{"compound": "Li4Ag2BiSb", "space_group": "P-4m2", "system": "1 + 1 superlattice", "method": "PBEsol", "formation energy from the elements [eV per atom]": -0.42}
{"compound": "AsCd2I2Mn2P", "space_group": "No. 156", "system": "1/1 superlattice", "method": "r2SCAN+rVV10", "remark": "doubtful: it includes the strain energy of another functional's geometry", "formation energy from the elements [eV per atom]": -0.34}
{"compound": "GePbSiSn", "space_group": "No. 25", "system": "1/1 superlattice", "method": "SevenNet-0 (machine-learned potential)", "formation energy from the elements [eV per atom]": 0.27}
{"compound": "PdCl2 (palladium dichloride)", "space_group": "No. 166", "method": "rev-vdW-DF2", "formation energy from the elements [eV per atom]": -0.37, "experimental value": "PdCl2 (phase not stated): formation enthalpy -45.4 kcal/mol (298 K)"}
{"compound": "CoNiSi4", "space_group": "No. 166", "method": "r²SCAN", "formation energy from the elements [eV per atom]": -0.43}
{"compound": "AlB2N4Sc", "space_group": "No. 156", "system": "2/2 superlattice", "method": "PET-OMAD-S (machine-learned potential)", "formation energy from the elements [eV per atom]": -0.93}
{"compound": "BaSrZr2O6", "space_group": "Pmma", "system": "2 + 2 superlattice", "method": "LDA", "remark": "doubtful: it includes the strain energy of another functional's geometry", "formation energy from the elements [eV per atom]": -3.66}
{"compound": "AlAsInP", "space_group": "No. 25", "method": "LDA", "remark": "doubtful: it includes the strain energy of another functional's geometry", "formation energy from the elements [eV per atom]": -0.34}
{"compound": "Pb2SSe2Sn2Te", "space_group": "No. 123", "system": "3/3 superlattice", "method": "PBEsol", "remark": "doubtful: it includes the strain energy of another functional's geometry", "formation energy from the elements [eV per atom]": -0.40}
{"compound": "BGaLi4Sb2", "space_group": "No. 166", "system": "1/1 superlattice", "method": "PET-OMat-S (machine-learned potential)", "formation energy from the elements [eV per atom]": 0.00}
{"compound": "AgLi2Mg", "space_group": "No. 123", "system": "1/1 superlattice", "method": "PBEsol", "formation energy from the elements [eV per atom]": -0.15}
{"compound": "Al10NbW", "space_group": "No. 149", "system": "1/1 superlattice", "method": "PBE", "remark": "doubtful: it includes the strain energy of another functional's geometry", "formation energy from the elements [eV per atom]": -0.19}
{"compound": "ordered Si0.5Ge0.5S2", "space_group": "No. 49", "system": "1/1 superlattice", "method": "RPBE+D3", "remark": "doubtful: it includes the strain energy of another functional's geometry", "formation energy from the elements [eV per atom]": -0.54}
{"compound": "Ge2SSeSn2Te2", "space_group": "No. 6", "system": "4/4 superlattice", "method": "rev-vdW-DF2", "formation energy from the elements [eV per atom]": -0.26}
{"compound": "TaNbCN", "space_group": "Pmm2", "system": "1 + 1 superlattice", "method": "PBE", "remark": "doubtful: it includes the strain energy of another functional's geometry", "formation energy from the elements [eV per atom]": -0.73}
{"compound": "GeHfO8SiSn", "space_group": "No. 3", "system": "2/2 superlattice", "method": "AM05", "remark": "doubtful: it includes the strain energy of another functional's geometry", "formation energy from the elements [eV per atom]": -2.27}
{"compound": "NiCoSi", "space_group": "Pnma", "method": "PBE", "remark": "doubtful: it includes the strain energy of another functional's geometry", "formation energy from the elements [eV per atom]": -0.46}
{"compound": "GeNi2Pt2Si3", "space_group": "No. 6", "system": "1/1 superlattice", "method": "PBEsol", "formation energy from the elements [eV per atom]": -0.59}
{"compound": "Ge2Ni2PtRuSi2", "space_group": "No. 6", "system": "1/1 superlattice", "method": "PBEsol", "formation energy from the elements [eV per atom]": -0.49}
{"compound": "K2SnGeSb2", "space_group": "P3m1", "system": "1 + 1 superlattice", "method": "TPSS", "formation energy from the elements [eV per atom]": -0.31}
{"compound": "Sb2SeTe2", "system": "sheet", "method": "MACE-MPA-0+D3(BJ) (machine-learned potential)", "formation energy from the elements [eV per atom]": -0.09}
{"compound": "Ge2S5Sb2", "system": "2D sheet", "method": "r2SCAN+rVV10", "formation energy from the elements [eV per atom]": -0.25}
{"compound": "Al4As2PSb", "space_group": "No. 38", "method": "PBE", "formation energy from the elements [eV per atom]": -0.39}
{"compound": "MgNb3", "space_group": "No. 223", "method": "PBEsol", "formation energy from the elements [eV per atom]": 0.29}
{"compound": "AlAsGa3P2Sb", "space_group": "No. 8", "system": "1/1 superlattice", "method": "rSCAN", "remark": "doubtful: it includes the strain energy of another functional's geometry", "formation energy from the elements [eV per atom]": -0.43}
{"compound": "C2NbZr", "space_group": "No. 123", "method": "PBE", "formation energy from the elements [eV per atom]": -0.76}
{"compound": "C4Cs4PdPt", "space_group": "No. 164", "system": "1/1 superlattice", "method": "PBE", "formation energy from the elements [eV per atom]": -0.08}
{"compound": "CoGe2Ni2PdSi2", "space_group": "No. 6", "system": "1/1 superlattice", "method": "r²SCAN", "remark": "doubtful: it includes the strain energy of another functional's geometry", "formation energy from the elements [eV per atom]": -0.36}
{"compound": "Al2AsIn2P2Sb", "space_group": "No. 25", "system": "2/2 superlattice", "method": "PBEsol", "formation energy from the elements [eV per atom]": -0.26}
{"compound": "In2Te3 (diindium tritelluride)", "system": "2D sheet", "method": "PET-OMAD-S (machine-learned potential)", "remark": "doubtful: it includes the strain energy of another functional's geometry", "formation energy from the elements [eV per atom]": -0.22}
{"compound": "CuZnO2", "space_group": "P3m1", "method": "MS2", "remark": "doubtful: it includes the strain energy of another functional's geometry", "formation energy from the elements [eV per atom]": -0.78}
{"compound": "GaTe", "system": "sheet", "method": "LDA", "remark": "doubtful: it includes the strain energy of another functional's geometry", "formation energy from the elements [eV per atom]": -0.26}